{"formula": "Br2 Cl2 Cs1 Mg1 Rb1", "sg": "I4mm", "xc": "BLYP", "remark": "doubtful: it includes the strain energy of another functional's geometry", "mixing enthalpy with respect to I4mm RbCsMgCl4 and I4mm RbCsMgBr4 [meV per atom]": -14.24}